Computed values

FePd (P63/mmc), +2% biaxial strain in the (0001) plane by PBEsol (remark: doubtful) → E(ε) − E(0) 11.17 meV atom⁻¹